1. Co2O3 (R-3c): r2SCAN meta-GGA magnetization M 0.0 Bohr magnetons per atom
2. SnBiLiI6 (P312): r2SCAN+rVV10 atomic volume 38 A^3/atom
3. Sc2HgS4 (Fd-3m), temperature: 300, grain: 50: Boltzmann equation in PET-OMAD, on a structure that the potential relaxed and DFT didn't relative coherence contribution to the lattice thermal conductivity at room temperature (BTE, machine-learned potential) 13 %, Γ_4ph/Γ_total of heat-carrying modes (300 K, BTE, ML potential) 10 %, phonon mean free path at 50% cumulative lattice thermal conductivity at room temperature (BTE, machine-learning potential) 7.4 nm, mean phonon thermal conductivity κph at room temperature and 50 nm grain size from the Boltzmann transport equation with a machine-learned interatomic potential 1.64 W/m·K
4. silver(I) perrhenate (Cmcm): r2SCAN meta-GGA E_form -1.4 eV per atom [measured: AgReO4 (I41/a): formation enthalpy -176 kcal/mol, or -1.27 eV/atom (298 K)]